{"compound": "aqueous conversion of [Mn(NH3)6]³⁺ (octahedral, quintet) to [Mn(NH3)6]³⁺ (octahedral, triplet)", "method": "PBE0-D3(BJ)/SMD//B3LYP-D4 with no outer waters", "remark": "not checked against measurements", "ΔG°(25 °C) [kJ/mol]": 38.5}
{"compound": "aqueous conversion of [Sb(OH)(H2O)4]²⁺ (square pyramidal, singlet) to [Sb(OH)(H2O)5]²⁺ (pentagonal pyramidal, singlet)", "system": "water in the balanced reaction taken as liquid", "method": "ωB97M-V/SMD//B3LYP-D4 with 12 explicit outer waters and a learned potential's vibrations", "remark": "not checked against measurements; unsure by about 10 kJ/mol", "ΔG°(25 °C) [kJ/mol]": 12.0}
{"compound": "aqueous conversion of [MoO2(C2HO4)2(H2O)2] (distorted octahedral, singlet, ligand bound by 2 carboxyl O, protonated at carboxyl O ×2) to [MoO2(C2HO4)2(H2O)] (octahedral, singlet, ligand bound by 3 carboxyl O, protonated at carboxyl O ×2)", "system": "balanced by liquid water; ligand, in any protonation state: oxalate", "method": "ωB97M-V/SMD//B3LYP-D4 with no outer waters", "remark": "not checked against measurements", "ΔG°(25 °C) [kJ/mol]": -15.0}
{"compound": "the aqueous conversion of [ReO3Cl(H2O)2] (distorted octahedral, singlet) to [ReO3Cl] (tetrahedral, singlet)", "system": "balanced by liquid water", "method": "r2SCAN-D4/SMD//B3LYP-D4 with no outer waters", "remark": "not checked against measurements", "ΔG°(25 °C) [kJ/mol]": 7.9}